{"compound": "bare Mo(110)", "system": "Cl atom (bonded to 3 Mo of the surface) of reacted WOCl4 (split into Cl3OW (on Mo) and Cl (on Mo)), coverage 0.89 per nm²", "method": "r2SCAN+rVV10", "remark": "other products may be lower", "shortest bond length Cl-Mo (to the surface) [Å]": 2.51, "longest bond length Cl-Mo (to the surface) [Å]": 2.57, "height above the adsorbate-free surface's top heavy atom [Å]": 1.9}